First-principles data

a single Cl-for-O substitution in a low-density model of amorphous InGaZnO4 at 5.53 g/cm³ (O site with d(O–Ga) = 1.87 Å and d(O–In) = 2.11, 2.24, 2.42 Å in the defect-free cell) was studied in DD-PBE0 (remark: a learned potential made the glass; not checked against measurements; one site in one model; includes a lasting rearrangement of the glass), where its (-/+) transition level below the conduction band equals -0.09 eV.